According to Boltzmann equation in r²SCAN, Ba5Ta4O15 in P-3m1 has a coherence fraction κ_C/(κ_P + κ_C) at room temperature from r2SCAN BTE calculations of 13.34 %, a lattice thermal conductivity anisotropy ratio κ_max/κ_min at room temperature (BTE, r2SCAN) of 1.64, a 300 K lattice thermal conductivity (LTC) in the lowest-κ direction from r2SCAN Boltzmann transport calculations of 2.36 W/(m·K), a mean ratio of phonon line width to phonon frequency at room temperature (DFT-BTE, r2SCAN) of 1.93 % and a r²SCAN-calculated mean κ_ph at room temperature of 3.37 W/(m·K). At the Boltzmann equation in r²SCAN+rVV10 level, Pb2AsI in R-3m shows a coherence fraction κ_C/(κ_P + κ_C) at room temperature from r2SCAN BTE calculations of 6.00 % and a mean ratio of phonon line width to phonon frequency at room temperature (DFT-BTE, r2SCAN) of 3.50 %. According to Boltzmann equation in r²SCAN, defect chalcopyrite CdGa2S4 has a coherence fraction κ_C/(κ_P + κ_C) at room temperature from r2SCAN BTE calculations of 0.84 %, a lattice thermal conductivity anisotropy ratio κ_max/κ_min at room temperature (BTE, r2SCAN) of 1.01, a 300 K lattice thermal conductivity (LTC) in the lowest-κ direction from r2SCAN Boltzmann transport calculations of 7.21 W/(m·K), a mean ratio of phonon line width to phonon frequency at room temperature (DFT-BTE, r2SCAN) of 1.03 % and a mean κ_lat at room temperature obtained by solving the phonon Boltzmann equation with r2SCAN force constants of 7.25 W/(m·K). According to Boltzmann equation in r²SCAN, Ge(TeO3)2 in P21/c has a coherence fraction κ_C/(κ_P + κ_C) at room temperature from r2SCAN BTE calculations of 2.74 %, a lattice thermal conductivity anisotropy ratio κ_max/κ_min at room temperature (BTE, r2SCAN) of 2.48, a 300 K lattice thermal conductivity (LTC) in the lowest-κ direction from r2SCAN Boltzmann transport calculations of 4.55 W/(m·K), a mean ratio of phonon line width to phonon frequency at room temperature (DFT-BTE, r2SCAN) of 1.31 % and a r²SCAN-calculated mean κ_ph at room temperature of 7.35 W/(m·K). According to Boltzmann equation in r²SCAN+rVV10, CuCd2AlTe4 in I-42m has a coherence fraction κ_C/(κ_P + κ_C) at room temperature from r2SCAN BTE calculations of 2.12 %, a lattice thermal conductivity anisotropy ratio κ_max/κ_min at room temperature (BTE, r2SCAN) of 1.27, a 300 K lattice thermal conductivity (LTC) in the lowest-κ direction from r2SCAN Boltzmann transport calculations of 3.62 W/(m·K), a mean ratio of phonon line width to phonon frequency at room temperature (DFT-BTE, r2SCAN) of 1.71 % and a mean κ_lat at room temperature obtained by solving the phonon Boltzmann equation with r2SCAN force constants of 4.26 W/(m·K). At the Boltzmann equation in r²SCAN level, Sr2Y2O5 in Pbam shows a coherence fraction κ_C/(κ_P + κ_C) at room temperature from r2SCAN BTE calculations of 17.32 %, a lattice thermal conductivity anisotropy ratio κ_max/κ_min at room temperature (BTE, r2SCAN) of 1.41, a 300 K lattice thermal conductivity (LTC) in the lowest-κ direction from r2SCAN Boltzmann transport calculations of 2.08 W/(m·K), a mean ratio of phonon line width to phonon frequency at room temperature (DFT-BTE, r2SCAN) of 4.19 % and a r²SCAN-calculated mean κ_ph at room temperature of 2.57 W/(m·K). According to Boltzmann equation in r²SCAN+rVV10, CuMg2InSe4 in Cm has a coherence fraction κ_C/(κ_P + κ_C) at room temperature from r2SCAN BTE calculations of 2.35 %, a lattice thermal conductivity anisotropy ratio κ_max/κ_min at room temperature (BTE, r2SCAN) of 1.31, a 300 K lattice thermal conductivity (LTC) in the lowest-κ direction from r2SCAN Boltzmann transport calculations of 3.51 W/(m·K), a mean ratio of phonon line width to phonon frequency at room temperature (DFT-BTE, r2SCAN) of 2.31 % and a mean phonon thermal conductivity κ_ph at room temperature calculated using r2SCAN with van der Waals corrections of 4.06 W/(m·K). At the Boltzmann equation in r²SCAN level, CrUO4 in Pbcn shows a coherence fraction κ_C/(κ_P + κ_C) at room temperature from r2SCAN BTE calculations of 2.64 % and a mean ratio of phonon line width to phonon frequency at room temperature (DFT-BTE, r2SCAN) of 0.95 %.